Calculations on Ti at an interstitial site in diamond-cubic germanium with DD-RSH-CAM yield a distance from the Ti atom to its nearest neighbour, Ge (charge +2) of 2.58 Å and a distance from the Ti atom to its nearest neighbour, Ge (charge +1) of 2.57 Å.